Calculated properties

r2SCAN on r2SCAN+rVV10 geometries predicts that a Cl atom (bonded to Hf, and to Ir of the surface; one of 3 alike) of intact adsorbed HfCl4 on clean (111) surface of iridium (coverage 0.98 per nm²) has an atoms-in-molecules (AIM) charge on Cl in the ground state of -0.52 e, a Bader charge on Cl in the core-hole state, including the charge of the hole of 0.00 e, a gain in QTAIM electron population of the adsorbate due to the core hole (exaggerates the charge transfer) of 0.59 and an initial-state ΔBE(Cl 2p3/2) range across like atoms (max − min) of 0.19 eV.
r2SCAN meta-GGA gives an In atom (bonded to 5 O; to 6 O without the defect; 2.58 Å from the defect) at an O vacancy holding one H (charge -1; as H on metal; the missing O was bonded to 2 In and 1 Zn; nearest metals In at 1.9 Å, In at 2.0 Å, In at 2.6 Å, Ga at 3.2 Å and Ga at 3.3 Å) in a-InGaZnO4 model prepared by cooling at 270 K/ps (remark: not checked against measurements; a learned potential made the glass; metals trap two of the electrons, and in HSE06 such forms are almost never as stable as charge +1; includes a lasting rearrangement of the glass; without the cell's charged background, about 0.2 eV higher per unit of positive charge; with the core hole its sign may differ) an initial-state In 1s core-level binding energy shift relative to the In average in the defect-free film of 0.01 eV and an In 1s binding energy shift in the initial-state approximation, relative to the same atom without the defect of 0.68 eV.
HSE06 on r2SCAN geometries gives a recoiling Si atom in Si3N4 (β-Si3N4 structure, bonded to 4 N, 182-atom cell at 0 K, kicked along [0.18 -0.36 0.18 -1], 49° from pointing at a bonded neighbour, on a line that passes 0.8 Å from the Si atom 4.1 Å ahead, one trajectory after a recoil of 67.5 eV) (remark: not checked against measurements) a trajectory maximum of E_pot − E_pot(perfect crystal) of 49.11 eV.
r2SCAN on HSE06 geometries predicts that the scandium interstitial (Sc_i) in c-Si (charge +2, spin 1/2, about C3v symmetry, nucleus: Si with 4 Si at 2.36 Å, 4.53 Å from the atom with the most spin, mean of 3 alike) has a local spin population from Voronoi analysis of 0.006 electrons.
DFT (PBEsol) predicts that MgO with the sodium chloride structure ((111) film at 0% biaxial strain, space group Fm-3m, pseudocubic axes a ≤ b ≤ c) (remark: the same calculation in r2SCAN+rVV10 missed its lab check; r2SCAN+rVV10 missed a lab check of how strain shifts anatase's soft mode) has an ω_soft (E ∥ a) of 391 cm^-1, an ω_soft (E ∥ b) of 391 cm^-1, a soft-mode frequency ωs in the c direction of 391 cm^-1, a soft-mode fraction of the ionic dielectric tensor component ε_ion,aa of 0.67, a soft-mode fraction of the ionic dielectric constant along b of 0.67 and a soft-mode share of the c-axis lattice permittivity of 0.67.
r2SCAN meta-GGA predicts that Si-terminated A15 Mo3Si(110) with a flat, clean surface (primitive surface cell) (remark: not checked against measurements) has a fraction of electron reflection that is interband of 0.34.
PBE0-D3(BJ)//ωB97X-D3(BJ) gives the gas-phase dissociative electron attachment e⁻ + IrCp(C2H4)(CO) → IrCp(C2H4)⁻ + CO (remark: not checked against measurements) a thermochemical threshold at 0 K of 1.95 eV.
DD-PBE0 on HSE06 geometries predicts that a vacancy–hydrogen defect pair (Vac_Si–H_i) in 4H-SiC (4H polytype, charge -2, spin 1/2, on the quasi-cubic site of Si, about C1 symmetry, nucleus: Si with 4 C at 1.84 to 1.90 Å, 1.84 Å from the atom with the most spin) (remark: the isotropic part lacks core polarization) has an isotropic HFCC of ²⁹Si of 27.8 MHz and a b(²⁹Si) (A∥ = a + 2b) of 1.09 MHz.
CCSD(T)//ωB97X-D3(BJ) gives the gas-phase dissociative electron attachment e⁻ + BCl2(O2CH) → BCl2⁻ + O2CH (remark: not checked against measurements) a thermochemical threshold at 0 K of 4.27 eV.
BEEF-vdW on rescaled rev-vdW-DF2 geometries gives Ta substituting for one Al atom in the top layer of Al/Ir-terminated IrAl(110) (remark: the same calculation in rev-vdW-DF2 missed its lab check on pure metals) a substitutional formation energy E_form (Ta supplied by solid tantalum, Al removed to solid aluminum) of 0.83 eV and a segregation energy E_seg with respect to the same type of site at a depth of 4.4 Å (negative if this site is favoured) of -0.49 eV.
RPBE ΔSCF on r2SCAN+rVV10 geometries predicts that a C atom (in C5O5W; bonded to O and W; one of 3 alike) of reacted W(CO)6 (split into C5O5W (on Ru) and CO (on Ru)) on Ru(0001) slab with an ordered (2×2) overlayer of O adatoms in threefold hcp positions (¼ monolayer) (coverage 0.99 per nm²) (remark: its lab check passed, but had no case like this; other products may be lower) has a C 1s core-electron binding energy (CEBE) from EF on a scale anchored to one measured line of 285.56 eV.
HSE06 + Boltzmann transport with a constant mean free path gives CaSn [Cmcm] (r2SCAN structure, axes c < a < b) (remark: the same calculation in r2SCAN missed its lab check) an apparent carrier concentration from the magnitude of the mean Hall coefficient at 295 K of 0.829 ×10²² cm⁻³ and a Hall mobility per nm of mean free path at 295 K of 2.30 cm² V⁻¹ s⁻¹.
HSE06-D3(BJ)//r2SCAN+rVV10 gives the reaction SiH2Cl* → SiH2* + Cl* (decomposition of an adsorbed fragment; the group's Cl moves to a surface Si atom that is three or more bonds from its site, and its Si atom bonds to a surface Si atom that is two bonds from its site) at the two atoms of one dimer (Ge-SiH2Cl and Ge-Cl) on Si(001)-(2×1), bare except at the reaction site (2.36 nm² cell) (remark: not checked against measurements; a state with two lone dangling bonds may have a lower, spin-polarized form) an energy of the products relative to the reactants of -0.59 eV.
scalar-relativistic PBE0 gives a neutral Ti atom interacting with a neutral Os atom in vacuum (lowest electronic state found, relative to the separate atoms) (remark: not checked against measurements) an interaction energy at a separation of 0.7 Å of 663.6 eV, an interaction energy at a separation of 0.8 Å of 375.7 eV and an interaction energy at a separation of 0.9 Å of 216.5 eV.
HSE06 hybrid DFT gives one F atom replacing one O atom in amorphous Ga-Zn oxide (Ga:Zn atomic ratio 1:1) (at an O site originally bonded to Ga at 1.80 Å, Ga at 1.83 Å, Zn at 1.95 Å) (remark: a learned potential made the glass; not checked against measurements; one site in one model) a reaction energy for filling the oxygen vacancy with ½F2 (charge state 0 → +1, Fermi level at the CBM, negative if favorable) of -3.68 eV and a reaction energy for filling the oxygen vacancy with ½F2 (charge state +2 → +1, Fermi level at the CBM, negative if favorable) of -5.08 eV.
r2SCAN + Boltzmann transport predicts that CuAuSn [I4/mmm] (remark: this method missed its lab check) has a ρa(673 K), phonon-limited of 21.3 μΩ cm, an electron-phonon resistivity at 673 K along [001] of 35.4 μΩ cm and an average electrical resistivity over crystal directions at 673 K, phonon scattering only of 24.6 μΩ cm.
binary-encounter-Bethe (BEB) theory on Hartree-Fock orbitals with an ωB97M-V threshold predicts that gaseous HfCl4 (name: hafnium tetrachloride) (remark: not checked against measurements; Hartree-Fock's electronic state may differ from DFT's) has a 12 eV total electron ionisation (EI) cross-section of 0.00214 Å², a 15 eV total electron ionisation (EI) cross-section of 1.35 Å², a 20 eV total electron ionisation (EI) cross-section of 5.43 Å², a 30 eV total electron ionisation (EI) cross-section of 10.5 Å², a 50 eV total electron ionisation (EI) cross-section of 14.6 Å² and a 70 eV total electron ionisation (EI) cross-section of 15.3 Å².
DFT (PBEsol) gives the palladium–vacancy pair moving on the rhodium sublattice in Rh [No. 225] (path: the lowest for long-range travel) (remark: a rival form or path lies close; this method missed its lab check) a lowest principal value of the elastic dipole difference, saddle point minus orientation-averaged ground state (positive = expansive) of -0.5 eV, a ΔP2 (ΔP1 ≤ ΔP2 ≤ ΔP3), principal values of the saddle-point elastic dipole minus the orientation-averaged ground-state dipole, positive = expansive of 2.0 eV and a highest principal value of the activation elastic dipole tensor (saddle point minus orientation-averaged ground state, positive for expansion) of 14.1 eV.
ωB97X-D3(BJ) predicts that the transition state of the gas-phase abstraction MoH2Cp2 + NH2 → MoHCp2 + NH3 (doublet path) has an imag. freq. (abs. value) of 142 cm^-1, a q_Hirshfeld (first reactant fragment) of 0.05 e and an excess of spin-up over spin-down electrons on the first reactant's atoms of 0.15.
transition-state theory on rev-vdW-DF2//r2SCAN+rVV10 predicts that ethanol adsorbed on bare platinum(111) (1.07 nm² cell, gas at 10 Pa) (remark: this method missed its lab check on desorption; its electronic state is in doubt) has a log10 of the equilibrium fractional coverage by the intact molecule at 250 °C, ignoring reactions of -6.6.
transition-state theory on optB88-vdW//r2SCAN+rVV10 gives the reaction Hf(NMe2)4 → Hf(NMe2)3* + NMe2* (Hf(NMe2)4 = tetrakis(dimethylamido)hafnium) at a full inhibitor layer of ethanethiol (bound by EtSH → C2H5S* + ½ H2; 6.1 per nm²), less one molecule per cell, on bare tungsten(110) (1.48 nm² cell, gas at 10 Pa) (remark: not checked against measurements; an unconfirmed saddle; the product can fall back, so it assumes a further step that takes 1 s; with estimated vibrations) a log10 of the site-normalized net reaction rate in s⁻¹ at 150 °C, with competing channels neglected of -25.8, a log10 of the site-normalized net reaction rate in s⁻¹ at 250 °C, with competing channels neglected of -24.6 and a log10 of the site-normalized net reaction rate in s⁻¹ at 350 °C, with competing channels neglected of -23.8.
HSE06-D3(BJ)//r2SCAN+rVV10 gives the etch reaction AlF3(s) + PMe3(g) → AlF3(PMe3)(g) of crystalline AlF3 [R-3c] (remark: only r2SCAN+rVV10 has a lab check's verdict) an energy change of the overall reaction per etched atom of 1.47 eV.
PBEsol on r2SCAN geometries gives Sc on Ru's site at the antiphase boundary on (112) in RuAl [Pm-3m] (with a shift of 1/2[11-1], after sliding sideways from the ideal structure) (remark: not checked against measurements) an E_seg at the site nearest the fault plane, negative for binding of -0.832 eV.
r2SCAN meta-GGA gives aluminum-site cobalt (CoAl) in NiAl [No. 221] (rich limits set by the pure elements or spontaneous vacancies, ignoring other compounds) (remark: not checked against measurements) an E_sol(Co), Ni-rich, μ_Co = E_bulk(Co) of 0.18 eV and an E_sol(Co), Al-rich, μ_Co = E_bulk(Co) of 1.23 eV.